Simulation summary

optPBE-vdW run on Zr4SiN5 in R-3m, rhombohedral, under an applied pressure of 2 GPa finished: density of states within about 0.2 eV of the Fermi level = 0.365 states/eV per atom
DFT (r2SCAN) run on ScAuLiAl in F-43m, cubic finished: electron effective mass = 0.77 electron masses
HSE06+D3(BJ) run on BNH2 in P43212, at 1 GPa finished: lowest optical phonon at the zone centre (negative if imaginary) = 55.19 cm⁻¹
r2SCAN+D3(BJ) run on Sn3S2Se4 in P3m1 finished: electron effective mass = 0.37 electron masses
DFT (r2SCAN) run on potassium hydrogen fluoride (KHF2) in P6_3/mmc, hexagonal (remark: doubtful) finished: hole mass (harmonic mean over directions) = 5.646 m_e
DFT (r2SCAN) run on TiMoAl6 in C2/m finished: density of states within about 0.2 eV of the Fermi level = 0.197 states/eV per atom
MGGAC run on europium diiodide (EuI2) in Pnma, orthorhombic finished: largest spin moment on one atom = 6.659 μB
DFT (r2SCAN) run on PdAuIn in I4mm, tetragonal finished: formation energy = -0.35 eV per atom
DFT (r2SCAN) run on CaCuFeGe2 in I-4m2, tetragonal (remark: not the ground state; doubtful) finished: volume = 17.4 Å³ per atom
RS-DDH run on Rb2LaBiTe4 in P2/m, monoclinic, under an applied pressure of 1 GPa finished: calculated smallest direct gap = 2.294 eV
PBEsol+DMFT run on YRuPO in P4/nmm, tetragonal, ε_biax = +1% in the (001) plane finished: largest lasting moment of a d shell in the paramagnet = 0.076 μB, largest instantaneous moment of a d shell = 1.443 μB, mass enhancement of the quasiparticles = 1.084
DFT-PBEsol run on CoNi2InSb in P3m1, trigonal finished: bulk modulus = 147 GPa